Simulation summary

[GGA-PBE] Ge2HfNbO6 (I4mm), at 6 GPa: N(E) within ~0.2 eV of EF = 0.271 states/eV per atom
[GGA-PBE] Co3PdSb8 (R-3): largest atomic spin magnetic moment = 0.000 Bohr magnetons